DFT results

gaseous SF3⁺ (singlet, cation of: sulfur trifluoride) was studied in ωB97X-D3(BJ), where its S–F distance (center to ligand) equals 1.506 Å and its θ(F–S–F) equals 100 °.